DFT results

Ti3Pt (Pm-3n) (+1% biaxial strain in the (111) plane) was studied in GGA-PBEsol, where its density of states within about 0.2 eV of the Fermi level equals 1.225 states/eV per atom, its energy relative to the unstrained cell equals 2.035 meV/atom and its mean in-plane stress, positive in tension equals 2.166 GPa.